Calculated properties

SevenNet-0 (machine-learned potential) gives the rubidium potassium hydride Rb₄KH₅ (R3̄m) a lowest optical phonon at the zone centre (negative if imaginary) of 31.32 cm⁻¹. PET-MAD-S 1.6 (machine-learned potential) gives TaMoAuAl5 (Pmm2) a lowest optical phonon at the zone centre (negative if imaginary) of 82.53 cm⁻¹.